reaction ReO2F3⁺(g) → ReOF3⁺(g) + O(g) by ωB97M-V//ωB97X-D3(BJ) (remark: not checked against measurements) => dissociation energy D_0 2.34 eV
H interstitial in amorphous In-Ga-Zn-O (In:Ga:Zn = 4:1:1), charge +1, hydroxyl O bonded to In at 2.21, 2.25 and 2.30 Å, next O at 1.6 Å from H by r2SCAN (remark: a learned potential made the glass; this method's wavenumbers just missed their lab check) => ω(O-H), harmonic stretch 2706 cm^-1, d(O–H) 1.018 Å, Bader charge on H 0.62 e
reaction of water with Si(OH)3–C(SiH3)3 (model compound for SiC or SiCO) that cleaves the Si–C linkage in aqueous solution, extra explicit H2O: 3, medium: pure water, path: associative, not the lowest found by r²SCAN-D4/SMD//B3LYP-D4 (remark: this method missed its lab check) => activation free energy at 25 °C (largest rise from the reactants or any earlier minimum) 110.1 kJ mol⁻¹
amorphous indium zinc oxide with an atomic In:Zn ratio of 5:1, O atom (bonded to 2 In and 2 Zn; 3.80 Å from the defect) at an O vacancy holding one H (charge +1; as H on metal; the missing O was bonded to 3 In and 1 Zn; nearest metals In at 2.0 Å, Zn at 2.5 Å, In at 2.6 Å, In at 2.8 Å and In at 3.0 Å) by LAK on r²SCAN geometries (remark: such values missed their lab check; a learned potential made the glass) => oxygen-17 quadrupolar coupling C_Q -2.88 MHz
Σ5 (201) twin boundary in B20 CoSi by LDA + Landauer transport (remark: the same calculation in r2SCAN missed its lab check on pure metals' clean boundaries; sensitive to the cell, as the crystal has few channels; its magnetic state is unsure) => specific resistance (resistance × area) 35.0 fΩ m², average reflection probability R 73.2 %, ballistic Landauer conductance per unit area 0.02095 ×10¹⁵ S/m²
the first intermediate in the aqueous cleavage of the In-O bond of In(OH)2(H2O)-OSn(OH)3 (a cluster model of an oxide of In, Ga, Zn or Sn, such as IGZO or ITO) by HF2⁻, 3 further explicit waters, etchant at 1 mol/L, a path on which the metal first binds the new group; at this point: with the bond whole and a new group other than water on the metal by ωB97M-V/SMD//B3LYP-D4 => Wiberg index of the scissile In–O bond to the leaving group 0.33, intrinsic atomic orbital partial charge on the central indium atom 1.58 e, IAO atomic charge on the departing O atom -0.88 e, WBI of the newly formed In–F bond 0.42
amorphous Al2O3 with 7.2 OH per nm², bis(ethylcyclopentadienyl)ruthenium adsorbed on a full inhibitor layer of (dimethylamino)trimethylsilane (bound by SiMe3(NMe2) + H* → SiC3H9* + C2H7N; 2.7 per nm²), 1.11 nm² cell by r²SCAN+rVV10 (remark: one patch of a glass that a learned potential made; the slab has a lower form) => minimum adsorbate–surface H–H distance 1.99 Å, Δz of the precursor's Ru from the undisturbed layer's top heavy atom, positive above it 2.8 Å, net Bader charge of the adsorbed molecule 0.00 e
gas-phase reaction Ru(C6H6)(chd) + Si(O)(OSiH3)3 → Ru(cyclo[CH2CHCHCHCHCH])(C6H6) + Si(OH)(OSiH3)3, second reactant: a molecular model of a non-bridging oxygen, which is an Si-O radical; surface modeled: silica; chd: 1,3-cyclohexadiene by ωB97M-V//ωB97X-D3(BJ) (remark: not checked against measurements) => H(products) − H(reactants) at 298 K -154.6 kJ mol⁻¹, ΔG_rxn (100 °C, 1 bar) -153.8 kJ mol⁻¹, ΔG_rxn (200 °C, 1 bar) -154.2 kJ mol⁻¹, ΔG_rxn (300 °C, 1 bar) -154.8 kJ mol⁻¹, ΔG_rxn (400 °C, 1 bar) -155.5 kJ mol⁻¹
gas-phase dissociation InMe2(NHMe) → InMe(NHMe) + CH3 by r²SCAN-D4//ωB97X-D3(BJ) (remark: not checked against measurements) => energy required to break the bond at T = 0 K 2.43 eV
amorphous In-Ga-Zn-O (In:Ga:Zn = 10:1:1), In atom (bonded to 6 O; to 5 O without the defect; 2.56 Å from the defect) at interstitial H (charge -1; as a hydroxyl; nearest metals In at 2.6 Å, Ga at 2.7 Å, In at 2.7 Å, In at 2.7 Å and In at 2.8 Å) by LAK on r²SCAN geometries (remark: such values missed their lab check, which had only other elements; a learned potential made the glass; it may ionize in a larger cell; metals trap two of the electrons, and in HSE06 such forms are almost never as stable as charge +1) => ¹¹⁵In NQCC (C_Q) -169 MHz
intermediate in the aqueous cleavage of the Si-Si bond of SiH-Si under the dimer of a nine-atom cage cut from Si(100) and capped with H (a cluster model of silicon) by F⁻, 3 further explicit waters, etchant at 1 mol/L, direct path with no adduct; at this point: with the bond broken and a new group on the center by ωB97M-V/SMD//B3LYP-D4 => Wiberg bond order between the central Si and the leaving Si 0.05, intrinsic atomic orbital partial charge on the central silicon atom 0.69 e, IAO atomic charge on the departing Si atom -0.26 e, WBI of the newly formed Si–F bond 0.53
hydroxylated (-111) face of monoclinic-phase ZrO2 bearing 4.5 bridging OH groups per square nanometer, C atom (bonded to H, O and 2 C) of intact adsorbed iPrOH, surface coverage 0.75 nm⁻² by r²SCAN ΔSCF on r²SCAN+rVV10 geometries (remark: its lab check passed, but had no case like this; a bond of the surface opens) => EB(C 1s) (adsorbate-free surface E_vac = 0, calibrated to one experimental line) 291.37 eV
In adatom on a free-standing 1H-TaS2 monolayer containing a single top-layer S vacancy by rev-vdW-DF2 (remark: not checked against measurements) => permeation barrier through the sheet from the upper side, relative to the adsorption site where the atom lands 4.42 eV, permeation barrier through the sheet from the lower side, relative to the adsorption site where the atom lands 4.55 eV
amorphous phase of InGaZnO4 (270 K/ps quench), O atom (bonded to 3 In; 2.84 Å from the defect) at interstitial H (charge -1; as H on metal; nearest metals In at 1.8 Å, In at 1.9 Å, In at 2.6 Å, Zn at 3.2 Å and In at 3.6 Å) by HSE06 on r²SCAN geometries (remark: such values missed their lab check; a learned potential made the glass; usually not the lowest form at this charge) => oxygen-17 quadrupolar coupling C_Q 4.61 MHz
oxygen vacancy with adjacent nitrogen substitution (2 N for 2 O) close to the interface of amorphous SiO2 on amorphous InGaZnO4 (model 2), 0.5 Å into the a-InGaZnO4 from interface 2 by r2SCAN (remark: one site in one model; the glass itself may hold the carrier; the defect moves or rebonds away from this site; includes a wider rearrangement of the stack; an unsure charge correction; the same calculation in HSE06 missed its lab check) => E(+4/+2) − EV, with EV of amorphous InGaZnO4 0.78 eV, E(+2/0) − EV, with EV of amorphous InGaZnO4 0.88 eV
amorphous HfO2 surface with an OH density of 6.7 nm⁻², reaction O-[C4H12NSi]* + MoCl5 → O-MoCl4* + [C4H12NSi]Cl at a full inhibitor layer of bis(dimethylamino)dimethylsilane (bound by SiMe2(NMe2)2 + H* → SiC4H12N* + C2H7N; 1.7 per nm²), in-plane cell area 1.19 nm², pressure of the gas 10 Pa by transition-state theory on rev-vdW-DF2//r²SCAN+rVV10 (remark: not checked against measurements; an unconfirmed saddle; one patch of a glass that a learned potential made; other bonds change too; with estimated vibrations) => lg(r_net / s⁻¹) per site, competing pathways excluded, T = 250 °C -2.4, lg(r_net / s⁻¹) per site, competing pathways excluded, T = 400 °C -2.2, lg(r_net / s⁻¹) per site, competing pathways excluded, T = 550 °C -2.1
CH3CHCHC(CH3)O(a) → CH3CCHC(CH3)O(a) + H(a) on the Al-terminated (100) face of RuAl by optB88-vdW//rev-vdW-DF2 (remark: not checked against measurements) => reaction energy at infinite separation of the adsorbed species 0.85 eV
bare Ru(0001), H2 adsorbed on a full inhibitor layer of hexafluoroacetylacetone (enol) (bound by Hhfac → C5HO2F6* + ½ H2; 2.5 per nm²), 1.57 nm² cell by r²SCAN+rVV10 (remark: the adsorbed molecule has a nearly broken bond) => Δμ per cell on adsorption (positive for positive end outward) -0.01 e Å, Φ(with adsorbate) − Φ(without adsorbate) 0.01 eV, zero-point energy correction to the adsorption energy 0.11 eV, entropy change on adsorption (harmonic approximation, 250 °C, 1 bar) -116 J/(mol K)
gas-phase reaction Al(C2H5)I2 → AlI2 + C2H5 by a collision-limit estimate on ωB97M(2)//PBE0-D3(BJ) with Lindemann falloff (remark: not checked against measurements) => log k upper limit (base 10, k in s⁻¹) at 300 °C and 100 Pa N2 -9.6
amorphous In-Ga-Zn-O (In:Ga:Zn = 1:3:2), Ga atom (bonded to 5 O; 3.13 Å from the defect) at interstitial H (charge -1; as a hydroxyl; nearest metals Zn at 2.4 Å, Zn at 2.5 Å, Zn at 2.8 Å, In at 2.9 Å and Ga at 2.9 Å) by HSE06 on r²SCAN geometries (remark: such values missed their lab check; a learned potential made the glass; metals trap two of the electrons, and in HSE06 such forms are almost never as stable as charge +1; the sign means little, as η is near 1) => quadrupole interaction constant C_Q of the ⁷¹Ga nucleus -15.2 MHz
bare (111)-oriented rhodium surface, C atom (in C6H14NSi; bonded to 3 H and C; one of 4 alike) of reacted SiH3(NiPr2) (split into C6H14NSi (on Rh) and 3 × H (on Rh)), surface coverage 1.01 nm⁻² by RPBE ΔSCF on r²SCAN+rVV10 geometries (remark: its lab check passed, but had no case like this; other products may be lower; the hole is probably overscreened in this small cell; a charge-transfer final state, so the main line may lie higher) => EB(C 1s) (EF = 0, calibrated to one experimental line) 284.67 eV
Nb [Im-3m], coherent twin boundary on (112), after sliding sideways from the ideal structure, under 2% compressive biaxial strain in the plane by r2SCAN (remark: rough) => normal displacement across the fault (positive for expansion) 0.01 Å
ZrCl4 adsorption on OH- and H-covered Ge(100)-2×1, one OH and one H per dimer, all OH on the same side of the row, coverage 0.78 × 10¹⁴ cm⁻², molecular state by r²SCAN+rVV10 (remark: at best metastable, as a reacted form is lower in r2SCAN+rVV10) => deformation energy of the surface 0.41 eV, E_def(adsorbate) 0.74 eV, interaction energy (E_int) of the distorted fragments, adsorbate and surface -2.78 eV, dispersion component of the adsorption energy from the nonlocal correlation functional -0.43 eV, ΔE_ZPE on adsorption 0.02 eV, harmonic wavenumber of the highest-frequency adsorbate mode 378 cm^-1
Zr2Cu [C2/m], r2SCAN structure, axes b < c < a by HSE06 + Boltzmann transport with a constant relaxation time (remark: the same calculation in r2SCAN missed its lab check on Hall coefficients for a constant mean free path; the mean Hall coefficient's sign depends on the scattering that is assumed) => direction-averaged ordinary low-field Hall coefficient RH at 295 K (negative for electrons) -2.40 ×10⁻¹⁰ m³/C
a-Si3N4 with an areal density of 4.3 per nm² for NH2 and 4.3 per nm² for NH, reaction [C2H2N3]* + MoCl5 → Cl* + [C2H2N3]MoCl4 at a full inhibitor layer of 1,2,4-triazole (bound by triazole + NH2* → C2H2N3* + NH3; 3.4 per nm²), in-plane cell area 1.16 nm², pressure of the gas 10 Pa by transition-state theory on optB88-vdW//r²SCAN+rVV10 (remark: not checked against measurements; its edge-sharing tetrahedra may be unusually reactive; one patch of a glass that a learned potential made; the slab has a lower form; with estimated vibrations) => log10(k_des/s⁻¹) of the gaseous product at 400 °C 13.1
wurtzite ZnO, (0001) film at +2% biaxial strain, lowest unconstrained path found for polarization reversal in 48 formula units by LDA (remark: not checked against measurements) => ΔEsw (switching barrier) 58.6 meV per formula unit
wurtzite Al0.75Sc0.25N alloyed with La at 4.17% of the cation sites, zero stress, one Al34Sc12La2N48 special quasirandom structure (SQS), single-domain by r²SCAN+rVV10 (remark: not checked against measurements) => elastic modulus C11 303 GPa, elastic modulus C12 143 GPa, elastic modulus C13 123 GPa, elastic modulus C33 252 GPa, elastic modulus C44 93 GPa
the reactant complex of the gas-phase oxidative addition CoCp(CO) + SiH2Cl2 → CoH(SiHCl2)Cp(CO), triplet by PW6B95-D3(BJ)//ωB97X-D3(BJ) (remark: not checked against measurements) => ΔH(298 K) relative to separated reactants -15.2 kJ mol⁻¹
tetragonal (P42/nmc) ZrO2 with Ga on 12.5% of the cation sites and compensating vacancies on 3.12% of the O sites, clamped to the polar phase's (001) plane at 0% biaxial strain, in its own lowest orientation, one quasi-random Zr28Ga4O62 cell by r2SCAN (remark: not checked against measurements; the tetragonal cell is distorted, and is tetragonal only on average) => mean electronic dielectric constant 4.87
gas-phase reaction InCl3 + H2S → InCl2(SH) + HCl by ωB97M-V//PBE0-D3(BJ) (remark: not checked against measurements; the saddle lies below the separated products; the barrier from the reactants' complex may be much higher) => one-step activation enthalpy at 298 K relative to the separated reactants 2.3 kJ mol⁻¹, single-step activation free energy from separated reactants at 298 K and 1 bar 45 kJ mol⁻¹, single-step activation free energy from separated reactants at 500 K and 1 bar 75 kJ mol⁻¹, single-step activation free energy from separated reactants at 700 K and 1 bar 104 kJ mol⁻¹
SiHMe3 adsorbed on Si(100)-(2×1), with one OH and one H on each dimer, and every OH on the same side of the row, coverage 0.85 × 10¹⁴ cm⁻², molecular state by r²SCAN+rVV10 => Bader charge on the adsorbate (net, positive for electron loss) 0.00 e, E_vac(after adsorption) − E_vac(before adsorption) 0.09 eV
amorphous In-Ga-Zn-O (In:Ga:Zn = 3:2:1), O atom (bonded to 2 In and 1 Ga; 3.30 Å from the defect) at interstitial H (charge +1; as a hydroxyl; nearest metals In at 2.4 Å, In at 2.6 Å, Ga at 2.6 Å, Ga at 2.6 Å and Zn at 2.7 Å) by r2SCAN (remark: not checked against measurements; a learned potential made the glass; without the cell's charged background, about 0.2 eV higher per unit of positive charge; with the core hole its sign may differ) => O 1s BE shift (initial state only) vs. mean O BE of the defect-free film -0.27 eV, change in the atom's initial-state O 1s binding energy on introducing the defect 0.01 eV